First-principles data

LDA run on VZrCN (R3m) (remark: doubtful: it includes the strain energy of another functional's geometry) finished: ΔE_f = -1.18 eV/atom